DFT results

[HSE] monoclinic HfO2, F_O-S_O pair (remark: F_O–S_O(+5) may not be converged; a level of F_O–S_O may be missing): net spin moment (charge +5) = 0 μB